{"compound": "Ti₂PtTe₄", "space_group": "P2₁/m", "method": "r2SCAN+rVV10", "density ρ [g/cm^3]": 7.28, "energy relative to competing phases [meV per atom]": 93, "cohesion energy [eV per atom]": 4.42, "density of states at the Fermi level [per eV per atom]": 0.43}
{"compound": "HfWO4", "space_group": "Pmc21", "method": "r2SCAN+U", "B_0 [GPa]": 200}
{"compound": "barium sulfate (BaSO₄)", "space_group": "Cmcm", "system": "(112) surface plane", "method": "r²SCAN", "remark": "perhaps lowered by a distortion", "specific surface energy [J/m2]": 0.43}
{"compound": "NiVSi", "space_group": "P6̄2m", "method": "r²SCAN", "shear modulus of elasticity [GPa]": 125, "tensile modulus [GPa]": 307}
{"compound": "face-centered cubic yttrium", "method": "r²SCAN", "enthalpy of formation [eV per atom]": 0.09}
{"compound": "RuMn₃TiP₄", "space_group": "C2/m", "method": "r2SCAN+rVV10", "maximum local magnetic moment [μB]": 3.57, "magnetisation μ_0M [T]": 0.33, "spin polarization ratio at the Fermi energy (absolute value) [%]": 28, "magnetic energy difference ΔE = E_other − E_FM (lowest-energy other order) [meV per magnetic atom]": -85}
{"compound": "yttrium(III) selenide (Y₂Se₃)", "space_group": "P4₂/nmc", "method": "r2SCAN+rVV10", "enthalpy of formation [eV per atom]": -2.16}
{"compound": "Ti₄Fe₁₁O₂₀", "space_group": "C2/c", "system": "transition: Curie", "method": "r2SCAN+U fit to orders, Monte Carlo", "T_C from J_ij fitted to energies of spin configurations [K]": 186}
{"compound": "SrIn2SnN4", "space_group": "P3121", "method": "r²SCAN", "enthalpy of formation [eV per atom]": -0.24}
{"compound": "Te₂S₆", "space_group": "P2₁/c", "method": "HSE", "calculated smallest direct gap [eV]": 2.30}
{"compound": "CaBeC₂O₆", "space_group": "C222₁", "method": "HSE", "calculated VBM–CBM gap [eV]": 7.21}
{"compound": "Zr2VSi", "space_group": "P4/nmm", "method": "r²SCAN", "remark": "the magnetic order is undecided", "maximum local magnetic moment [μB]": 0.34, "magnetisation μ_0M [T]": 0.00, "spin polarization ratio at the Fermi energy (absolute value) [%]": 0.00, "magnetic energy difference ΔE = E_other − E_FM (lowest-energy other order) [meV per magnetic atom]": 0.0}
{"compound": "V₂Hf₆Ge", "space_group": "I4/mcm", "method": "r²SCAN", "maximum local magnetic moment [μB]": 1.88, "magnetisation μ_0M [T]": 0.00, "spin polarization ratio at the Fermi energy (absolute value) [%]": 0.00, "magnetic energy difference ΔE = E_other − E_FM (lowest-energy other order) [meV per magnetic atom]": -55}
{"compound": "TaGe₉", "space_group": "Cmcm", "method": "r²SCAN", "volume [Å³/atom]": 21.9}
{"compound": "TiV2S7", "space_group": "P-1", "method": "HSE06+D3", "remark": "the magnetic order is undecided", "maximum local magnetic moment [μB]": 1.37, "magnetisation μ_0M [T]": 0.07}
{"compound": "PtFe₃MnB₄", "space_group": "P4₂mc", "method": "r²SCAN", "density ρ [g/cm^3]": 9.36, "energy relative to competing phases [meV per atom]": 61, "cohesion energy [eV per atom]": 5.58, "density of states at the Fermi level [per eV per atom]": 0.53}
{"compound": "lead chromate (PbCrO₄)", "space_group": "P2₁/c", "system": "(111) surface plane, NM calculation", "method": "r2SCAN+rVV10", "specific surface energy [J/m2]": 0.50}
{"compound": "Mo3CoP4", "space_group": "P-6m2", "method": "r2SCAN+rVV10", "volume [Å³/atom]": 13.6}
{"compound": "Rh2OS2", "space_group": "R3m", "method": "r2SCAN+rVV10", "volume [Å³/atom]": 15.8}
{"compound": "TiCu₂O₄", "space_group": "P1̄", "method": "r²SCAN", "total magnetic moment per atom [μB per atom]": 0.00}
{"compound": "SnCu₃Li₄Na₇Te₉", "space_group": "C222₁", "method": "HSEsol", "calculated VBM–CBM gap [eV]": 1.11}
{"compound": "ZrSe₄", "space_group": "C2/c", "method": "r2SCAN+rVV10", "volume [Å³/atom]": 27.1}
{"compound": "Ga₂Si", "space_group": "P1̄", "method": "r²SCAN", "density ρ [g/cm^3]": 4.59, "energy relative to competing phases [meV per atom]": 115, "cohesion energy [eV per atom]": 3.33, "density of states at the Fermi level [per eV per atom]": 0.17}
{"compound": "lithium scandate (LiScO₂)", "space_group": "Pnma", "system": "(101) surface plane", "method": "r²SCAN", "specific surface energy [J/m2]": 1.02}